gaseous PhCOOH, name: benzoic acid
functional: PBE0-D3(BJ)//ωB97X-D3(BJ)
IP_vert: 9.49 eV
adiabatic ionization energy: 9.26 eV

gaseous SiMe(OEt), name: ethoxo(methyl)silicon
functional: B2GP-PLYP-D3(BJ)//ωB97X-D3(BJ)
remark: not checked against measurements
IP_vert: 8.20 eV
adiabatic ionization energy: 7.70 eV

gaseous TeCl(NMe2), name: chloro(dimethylamido)tellurium
functional: CCSD(T)//ωB97X-D3(BJ)
remark: not checked against measurements
IP_vert: 8.31 eV
adiabatic ionization energy: 7.90 eV
vertical electron affinity: 0.20 eV
adiabatic EA: 1.46 eV
vertical detachment energy of the anion: 2.83 eV

gaseous GeMe4, name: tetramethylgermane
functional: B2GP-PLYP-D3(BJ)//ωB97X-D3(BJ)
remark: not checked against measurements
IP_vert: 10.06 eV
adiabatic ionization energy: 8.97 eV

gaseous NiCl2(C2H4), name: dichloro(ethylene)nickel
functional: ωB97M-V//ωB97X-D3(BJ)
remark: not checked against measurements
IP_vert: 10.34 eV
adiabatic ionization energy (rearranged cation): 9.40 eV
vertical electron affinity: 2.46 eV
adiabatic EA: 2.79 eV
vertical detachment energy of the anion: 3.18 eV

gaseous BFCl, name: chlorofluoroboron
functional: PBE0-D3(BJ)//ωB97X-D3(BJ)
remark: not checked against measurements
IP_vert: 9.61 eV
vertical electron affinity: 0.61 eV
adiabatic EA: 1.18 eV
vertical detachment energy of the anion: 2.15 eV

gaseous ZrCl2, name: zirconium dichloride
functional: ωB97M-V//ωB97X-D3(BJ)
remark: not a one-electron transition, so may not be a spectrum's first strong band
IP_vert: 7.42 eV

gaseous GeHEt3, name: triethylgermane
functional: B2GP-PLYP-D3(BJ)//ωB97X-D3(BJ)
remark: not checked against measurements
IP_vert: 9.50 eV
adiabatic ionization energy: 8.59 eV

gaseous CrOCl2, name: dichlorooxochromium
functional: r2SCAN-D4//ωB97X-D3(BJ)
remark: not checked against measurements
IP_vert: 10.19 eV
adiabatic ionization energy: 10.04 eV
vertical electron affinity: 2.15 eV
adiabatic EA: 2.60 eV
vertical detachment energy of the anion: 2.92 eV

gaseous HfEtCl2, name: dichloro(ethyl)hafnium
functional: r2SCAN-D4//ωB97X-D3(BJ)
remark: not checked against measurements
IP_vert: 7.61 eV
adiabatic ionization energy (rearranged cation): 6.70 eV
vertical electron affinity: 0.83 eV
adiabatic EA: 0.85 eV
vertical detachment energy of the anion: 0.96 eV

gaseous SnH(OMe)2, name: hydridodimethoxotin
functional: PBE0-D3(BJ)//ωB97X-D3(BJ)
remark: not checked against measurements
IP_vert: 8.24 eV
adiabatic ionization energy: 7.38 eV
vertical electron affinity: 1.71 eV
adiabatic EA: 2.48 eV
vertical detachment energy of the anion: 3.09 eV

gaseous SnH2(PMe3), name: dihydrido(trimethylphosphine)tin
functional: ωB97M-V//ωB97X-D3(BJ)
remark: not checked against measurements
IP_vert: 7.38 eV
adiabatic ionization energy: 6.78 eV
adiabatic electron affinity for forming the anion as weakly bound fragments: 0.30 eV
vertical detachment energy of the anion (weakly bound fragments): 1.38 eV

gaseous MoCl2(PMe3), name: dichloro(trimethylphosphine)molybdenum
functional: ωB97M-V//ωB97X-D3(BJ)
remark: not checked against measurements
IP_vert: 7.39 eV
adiabatic ionization energy: 6.90 eV
vertical electron affinity: 0.60 eV

gaseous MoEtCl, name: chloro(ethyl)molybdenum
functional: CCSD(T)//ωB97X-D3(BJ)
remark: not checked against measurements
IP_vert: 7.93 eV
adiabatic ionization energy: 7.74 eV
adiabatic EA with rearrangement of the anion: 1.13 eV
anion vertical detachment energy (after anion rearrangement): 2.51 eV

gaseous Al(MeCp), name: (methylcyclopentadienyl)aluminium
functional: r2SCAN-D4//ωB97X-D3(BJ)
remark: not checked against measurements
IP_vert: 7.56 eV
adiabatic ionization energy: 7.20 eV

gaseous SF5, name: sulfur pentafluoride
functional: r2SCAN-D4//ωB97X-D3(BJ)
remark: not checked against measurements
IP_vert: 11.47 eV
vertical electron affinity: 2.06 eV
vertical detachment energy of the anion: 4.86 eV

gaseous As(OMe)3, name: trimethoxyarsine
functional: B2GP-PLYP-D3(BJ)//ωB97X-D3(BJ)
remark: not checked against measurements
IP_vert: 9.66 eV
adiabatic ionization energy: 8.91 eV

gaseous ScMe2(OH), name: hydroxodimethylscandium
functional: CCSD(T)//ωB97X-D3(BJ)
remark: not checked against measurements
IP_vert: 8.88 eV
adiabatic ionization energy: 8.21 eV
vertical electron affinity: 0.27 eV
adiabatic EA: 0.54 eV
vertical detachment energy of the anion: 0.80 eV

gaseous TiCl2(OH), name: dichloro(hydroxo)titanium
functional: PBE0-D3(BJ)//ωB97X-D3(BJ)
remark: not checked against measurements
IP_vert: 8.79 eV
adiabatic ionization energy: 8.50 eV
vertical electron affinity: 0.99 eV

gaseous AsBr3, name: arsenic tribromide
functional: B2GP-PLYP-D3(BJ)//ωB97X-D3(BJ)
IP_vert: 9.99 eV

gaseous AlMe(nPr), name: methyl(propyl)aluminium
functional: B2GP-PLYP-D3(BJ)//ωB97X-D3(BJ)
remark: not checked against measurements
IP_vert: 6.76 eV
vertical electron affinity: 0.48 eV
adiabatic EA: 0.89 eV
vertical detachment energy of the anion: 1.11 eV

gaseous SiCl(OEt), name: chloro(ethoxo)silicon
functional: B2GP-PLYP-D3(BJ)//ωB97X-D3(BJ)
remark: not checked against measurements
IP_vert: 9.56 eV
adiabatic ionization energy: 8.88 eV
adiabatic EA: 0.39 eV
vertical detachment energy of the anion: 0.85 eV

gaseous SiMe2(OSiMe3), name: dimethyl(trimethylsiloxo)silicon
functional: r2SCAN-D4//ωB97X-D3(BJ)
remark: not checked against measurements
IP_vert: 7.11 eV
adiabatic ionization energy: 5.85 eV
vertical electron affinity: 0.18 eV
adiabatic EA: 0.87 eV
vertical detachment energy of the anion: 1.53 eV

gaseous SeCl(NH2), name: amidochloroselenium
functional: B2GP-PLYP-D3(BJ)//ωB97X-D3(BJ)
remark: not checked against measurements
IP_vert: 9.07 eV
adiabatic ionization energy: 8.68 eV
adiabatic electron affinity for forming the anion as weakly bound fragments: 1.79 eV
vertical detachment energy of the anion (weakly bound fragments): 4.38 eV